Simulation summary

We ran HSE06 on WMo2Ru5 (Fmm2) and found that its near-Fermi-level density of states (DOS, window half-width ≈ 0.4 eV) is 0.565 states/eV per atom.
We ran r²SCAN on a neutral gallium vacancy (V(Ga)) (site 4 of 7) in Ga7AlAs7Sb (R3m) (simulation box of 48 atoms) and found that its average outward displacement of the defect's nearest neighbors is -0.171 Å and its maximum host-atom displacement is 0.189 Å.
When the (010) surface of Ba3Cu2O5 (barium copper oxide) (Immm) (slab thickness = 4.0 Å) is calculated with PBEsol, the surface energy is 0.73 J/m².
When the potassium lanthanum sulfide(11-20) surface (R-3m) (slab thickness = 10.6 Å) is calculated with HSE06, the mean nearest-neighbour distance is 2.894 Å, the film thickness (nucleus to nucleus) is 8.562 Å and the minimum interatomic distance is 2.752 Å.
We ran PET-OMAD-S (machine-learned potential) on ScPdP (scandium palladium phosphide) (P-62m) and found that its formation enthalpy is -1.30 eV per atom.
When the Mg-Pd-Zn compound Mg3PdZn (C2/m) is calculated with HSE06 (remark: doubtful: it includes the strain energy of another functional's geometry), the formation enthalpy is -0.39 eV per atom.
We ran GAM on the (10-10) surface of Yb-Zn-Pb compound YbZnPb (P6_3mc) (slab thickness = 12.2 Å) and found that its electron work function is 3.96 eV.
When a neutral tellurium vacancy (V(Te)) (site 7 of 10) in Nb3Te5 (niobium telluride) (P1) (32-atom host supercell, Te-rich regime) is calculated with HSE06 (remark: doubtful: it includes the strain energy of another functional's geometry), the formation enthalpy is 3.13 eV.
We ran HSE06 on Ni substituting for S in beta-GaS (P63/mmc) (1 in 16) and found that its computed maximum bandgap in the neighbourhood of the Fermi energy is 1.629 eV and its computed energy separation between the highest filled and lowest empty states is 1.629 eV. Experimentally, undoped GaS (P63/mmc) has a band gap of 2.5 eV.
When the (10-10) surface of Ba-Pt-Cu-Ga compound BaPt2CuGa4 (R-3m) (slab thickness = 3.7 Å) is calculated with r²SCAN+SOC, the near-Fermi-level density of states (DOS, window half-width ≈ 0.2 eV) is 0.516 states/eV per atom.
When Ag3TeSeS2F (Cm) is calculated with SevenNet-0 (machine-learned potential), the elastic Debye temperature θD is 107.8 K.
We ran r²SCAN on Ca2CuO3 (Immm) and found that its near-Fermi-level density of states (DOS, window half-width ≈ 0.4 eV) is 0.126 states/eV per atom.